First-principles data

ReMoSe$_4$ (Cmm2) was studied in vdW-DF-cx, where its density of states within about 0.2 eV of the Fermi level equals 0.481 states/eV per atom.
HfSb (P63/mmc) was studied in DFT (PBEsol), where its formation energy equals -0.50 eV/atom.
Within DFT (PBEsol), Nb$_4$Ni$_3$Ir$_5$ (Pm) is found to have a density of states within about 0.4 eV of the Fermi level of 1.027 states/eV per atom.
Within SCAN, Y$_2$GeO$_5$ (C2/c) (remark: doubtful: it includes the strain energy of another functional's geometry) is found to have a formation energy of -3.25 eV/atom.
UNiGa$_5$ (P4/mmm) was studied in DFT-LDA (remark: not the ground state), where its density of states within about 0.2 eV of the Fermi level equals 1.023 states/eV per atom, its spin polarisation near the Fermi level equals 12.93 % and its largest spin moment on one atom equals 0.188 μB.
Within DFT (PBEsol), HfPtO4 (I41md) is found to have a lowest optical phonon at the zone centre (negative if imaginary) of 86.20 cm⁻¹.
Within HSE06 hybrid DFT, RhPdIn2 (Fm-3m) is found to have a formation energy of -0.65 eV/atom.
Au2In2Sn (P3m1) was studied in PET-OMAD-S (machine-learned potential), where its volume equals 23.6 Å³/atom.
Ca$_2$WInO$_6$ (Fm-3m) (at the lattice parameters of Ba$_2$WInO$_6$) was studied in HLE17 (remark: doubtful: the average over energy may be far from the value at the Fermi level itself, and can even change the other way), where its density of states within about 0.2 eV of the Fermi level equals 0.854 states/eV per atom.
Within HSE06 hybrid DFT, Cs$_2$FeBrF$_6$ (I4/mmm) (collinear AFM, moments changing sign from one (110) plane to the next) is found to have a theoretical band gap of 3.02 eV.
Within AM05, PbCaSn$_2$O$_6$ (P4/mmm) is found to have a volume of 13.6 Å³/atom.
Fe5Ge2 (Ibam) (+2% biaxial strain in the (001) plane) was studied in r2SCAN meta-GGA (remark: doubtful: it relaxed to a cell whose proportions differ from the given one's by over 8%), where its density of states within about 0.4 eV of the Fermi level equals 0.581 states/eV per atom, its spin polarisation near the Fermi level equals -41.39 %, its largest spin moment on one atom equals 2.860 μB, its energy relative to the unstrained cell equals 8.469 meV/atom and its mean in-plane stress, positive in tension equals 5.107 GPa.